1. BaSn(001) in Cmcm, No. 63, film thickness 9.4 Å: DFT (PBE) density of states N(E) averaged over approximately EF ± 0.2 eV 0.949 states/eV per atom
2. FeNiRh2(11-20) in P-6m2, No. 187, film thickness 5.2 Å: DFT (PBEsol) (remark: doubtful) density of states N(E) averaged over approximately EF ± 0.2 eV 2.295 states/eV per atom
3. Co2Si2Zr(100) in I4/mmm, No. 139, film thickness 7.4 Å: DFT (PBE) density of states N(E) averaged over approximately EF ± 0.2 eV 1.018 states/eV per atom
4. L1₂-ordered AgPt3: RPBE density of states N(E) averaged over approximately EF ± 0.2 eV 0.904 states/eV per atom, average Fermi velocity 4.315 10⁵ m/s
5. RuPtAuCu in Pmm2: r2SCAN meta-GGA density of states N(E) averaged over approximately EF ± 0.2 eV 0.831 states/eV per atom, average Fermi velocity 3.436 10⁵ m/s, spin polarization near the Fermi level 3.81 %, highest spin magnetic moment among all atomic sites 1.183 μ_B
6. Co, (111) film, about 8 Å thick: r2SCAN meta-GGA density of states N(E) averaged over approximately EF ± 0.2 eV 0.703 states/eV per atom, spin polarization near the Fermi level -64.60 %, highest spin magnetic moment among all atomic sites 1.957 μ_B
7. VNiSi in F-43m, (110) surface, 9.6 Å film: DFT (PBE) (remark: doubtful) density of states N(E) averaged over approximately EF ± 0.2 eV 0.715 states/eV per atom
8. D03-ordered AlFe3(110), film thickness 6.1 Å: DFT (PBE) density of states N(E) averaged over approximately EF ± 0.2 eV 0.985 states/eV per atom, spin polarization near the Fermi level -45.70 %, highest spin magnetic moment among all atomic sites 2.432 μ_B
9. alpha-Ta(001), film thickness 9.8 Å: DFT (PBEsol) density of states N(E) averaged over approximately EF ± 0.2 eV 0.829 states/eV per atom
10. PdPtSi2(010) in Pmn21, No. 31, film thickness 5.5 Å: r2SCAN meta-GGA (remark: doubtful) density of states N(E) averaged over approximately EF ± 0.2 eV 0.568 states/eV per atom
11. AgCa2Ga(010) in Amm2, No. 38, film thickness 8.2 Å: DFT (PBE) density of states N(E) averaged over approximately EF ± 0.2 eV 0.828 states/eV per atom
12. TaAsP in C2/m, (010) surface, 6.7 Å film: DFT (PBEsol) density of states N(E) averaged over approximately EF ± 0.2 eV 0.379 states/eV per atom
13. B11 CuTi(110), film thickness 4.4 Å: DFT (PBE) density of states N(E) averaged over approximately EF ± 0.2 eV 1.143 states/eV per atom
14. PdSi2Ti in Pmn21, No. 31: DFT (PBE) density of states N(E) averaged over approximately EF ± 0.2 eV 0.436 states/eV per atom, GH 37.36 GPa, Young's modulus E in the Hill approximation 103.1 GPa
15. MoSi2-type AlAu2(001), film thickness 4.4 Å: PW91 density of states N(E) averaged over approximately EF ± 0.2 eV 0.363 states/eV per atom
16. As2Mo2O in R-3m, No. 166: DFT (PBE) density of states N(E) averaged over approximately EF ± 0.2 eV 0.715 states/eV per atom
17. AuCuSn2(11-20) in P-3m1, No. 164, film thickness 6.3 Å: DFT (PBE) density of states N(E) averaged over approximately EF ± 0.2 eV 0.542 states/eV per atom
18. δ-NW(11-20), film thickness 7.2 Å: DFT (PBE) density of states N(E) averaged over approximately EF ± 0.2 eV 0.640 states/eV per atom
19. AgAlLi2(110) in F-43m, No. 216, film thickness 8.8 Å: DFT (PBEsol) density of states N(E) averaged over approximately EF ± 0.2 eV 0.309 states/eV per atom
20. In2Pd, thin film exposing the (010) face, approximately 7 Å in thickness, {100}-oriented in the parent tetragonal frame, gold in place of the outermost indium: r2SCAN meta-GGA (remark: doubtful) density of states N(E) averaged over approximately EF ± 0.2 eV 0.417 states/eV per atom
21. PdTe2 in P-3m1, (10-10) surface, 10.5 Å film: DFT (PBEsol) density of states N(E) averaged over approximately EF ± 0.2 eV 0.306 states/eV per atom
22. Al(110), film thickness 8.5 Å: DFT (PBEsol) (remark: doubtful) density of states N(E) averaged over approximately EF ± 0.2 eV 0.579 states/eV per atom
23. PtSn2, thin film exposing the (111) face, thickness ~11 Å, In replacing the outermost Sn atoms: DFT (PBE) density of states N(E) averaged over approximately EF ± 0.2 eV 0.444 states/eV per atom
24. B20 GeRh(001), film thickness 7.3 Å: r2SCAN meta-GGA density of states N(E) averaged over approximately EF ± 0.2 eV 0.586 states/eV per atom
25. Au2Cu in P-3m1, (0001) surface, 20.1 Å film: DFT-LDA density of states N(E) averaged over approximately EF ± 0.2 eV 0.283 states/eV per atom
26. hcp Pd in P63/mmc, (0001) surface, 13.7 Å film: DFT-LDA density of states N(E) averaged over approximately EF ± 0.2 eV 2.291 states/eV per atom
27. AuIn2 in P4/nmm, (100) surface, 3.5 Å film: DFT (PBE) density of states N(E) averaged over approximately EF ± 0.2 eV 0.408 states/eV per atom
28. PtSi2Ti in Pmn21, No. 31: LDA+SOC density of states N(E) averaged over approximately EF ± 0.2 eV 0.437 states/eV per atom
29. Au2AgSn in Cmcm, (001) surface, 7.4 Å film: optB88-vdW (remark: doubtful) density of states N(E) averaged over approximately EF ± 0.2 eV 0.396 states/eV per atom
30. CN2Nb2Ta(010) in Imm2, No. 44, film thickness 8.8 Å: DFT (PBE) density of states N(E) averaged over approximately EF ± 0.2 eV 0.421 states/eV per atom
31. TaW(100) in Cmmm, No. 65, film thickness 11.1 Å: DFT (PBEsol) density of states N(E) averaged over approximately EF ± 0.2 eV 1.068 states/eV per atom
32. ε-FeSi-type NiSi(001), film thickness 8.9 Å: r2SCAN+rVV10 density of states N(E) averaged over approximately EF ± 0.2 eV 0.278 states/eV per atom